## HgLi₂Br₄ (Pmn2₁)
PBEsol results
magnetic moment per atom: 0.00 μB/atom